Calculated properties

Compound; Space group; System; observed; Method; Remark; Result
Ag2GeTe3; No. 44; (010) surface plane, 13.1 Å film; -; HSE06; doubtful: it includes the strain energy of another functional's geometry; surface energy σ 0.16 J m-2
copper indium sulfide; No. 33; (010) surface plane, 15.5 Å film; CuInS2 (I-42d): ionisation energy 5.05 eV; HISS; -; IP 6.27 eV
TaCo6Al5; No. 65; neutral V_Co center (8-fold site), 36-atom cell, from the pure elements; -; GAM; doubtful: it includes the strain energy of another functional's geometry; ΔE_f 2.29 eV
B7N4P3; No. 8; -; -; HSE06+D3; -; average volume per atom 12.1 Å^3/atom